{"formula": "β-Si3N4(0001) with 6.0 NH2 and 6.0 NH per nm²", "case": "band of the C-H stretch of CH3 bonded to N (one mode per cell) at the reacting site before the step N-Hf(NH2)(NEtMe)2* + NH3 → N-Hf(NH2)2(NEtMe)* + HNEtMe (earlier: Hf(NEtMe)4 binds at N-H and loses NEtMe as HNEtMe, then NH3 replaces the grafted group's NEtMe with NH2, releasing HNEtMe), 1.5 nm² cell", "xc": "r2SCAN+rVV10", "remark": "not checked against measurements", "infrared intensity (per cell, field normal to the surface) [km/mol]": 1.7}
{"formula": "alpha-quartz GeO2", "sg": "P3121", "case": "P on Ge's site, net spin 1 μB at charge 0 and 0 μB at charge -1", "xc": "HSE06 hybrid DFT", "remark": "one charge is never the lowest (negative U); such barriers missed their lab check, and real ones can be far lower", "classical capture barrier from the configuration-coordinate curves (electron capture at charge 0) [eV]": 0.00, "Marcus capture barrier (electron capture at charge 0) [eV]": 0.00, "classical capture barrier from the configuration-coordinate curves (hole capture at charge -1) [eV]": 2.45, "Marcus capture barrier (hole capture at charge -1) [eV]": 1.78}
{"formula": "tetragonal Nb4N3", "sg": "I4/mmm, No. 139", "case": "vacancy-assisted Mn migration, replacing niobium, with a niobium-site vacancy as its partner", "xc": "PBEsol on r2SCAN geometries", "remark": "not checked against measurements", "solute-vacancy binding energy (positive if they attract) [eV]": 0.08}
{"formula": "reaction Ru(dmbd)(CO)3* → Ru(CH3C(CH2)C(CH2)CH2)(CO)3* + H* on Al-terminated RuAl(100) precovered with 1.9 CH3CH(CH2)CH3 per nm²", "case": "1.61 nm² cell, dmbd: 2,3-dimethylbutadiene", "xc": "harmonic transition-state theory on r2SCAN+rVV10//rev-vdW-DF2", "remark": "the same calculation in rev-vdW-DF2 missed its lab check on clean surfaces' barriers; any barrier to entering the layer is left out; DFT didn't follow the whole path; may be too fast, as any rise to the separated fragments isn't counted", "log10 of the reaction probability per collision from the gas (300 °C, if the layer doesn't block it)": -4.9}